First-principles data

With r²SCAN, we obtain for a Si vacancy near the interface of SiO2 on Si0.75Ge0.25(110) strained to Si (6.5 Å into the Si0.75Ge0.25 from interface 2, at a site bonded to 2 Ge + 2 Si) (remark: one site in one model; one charge is only metastable; a nearby site is lower; a lower state of another sort isn't counted; the same calculation in HSE06 missed its lab check) a -1/-2 CTL relative to the Si0.75Ge0.25 VBM of 0.71 eV.
Calculations on a near-interface Ge vacancy, HfO2/SiO2 on (001) Si0.75Ge0.25 strained to the Si lattice (4.5 Å deep in Si0.75Ge0.25, measured from interface 4 (lower (001) face of Si0.75Ge0.25 against SiO2), 1 Ge + 3 Si neighbours) with TASK (remark: one site in one model; one charge is only metastable; a nearby site is lower; a lower state of another sort isn't counted; not converged with the cell's size; the same calculation in HSE06 missed its lab check) yield a +2/+1 CTL relative to the Si0.75Ge0.25 VBM of -0.49 eV and a +1/0 CTL relative to the Si0.75Ge0.25 VBM of -0.04 eV.
Calculations on interstitial H near the interface of pseudomorphic Si on Si0.75Ge0.25(001) (4.1 Å into Si0.75Ge0.25 from interface 1, Si coordination 2 (charge +1) and 1 (charge -1)) with HISS (remark: one site in one model; a metastable level in HSE06; the same calculation in HSE06 missed its lab check) yield a +1/0 CTL relative to the Si0.75Ge0.25 VBM of 0.95 eV and a 0/-1 CTL relative to the Si0.75Ge0.25 VBM of 0.60 eV.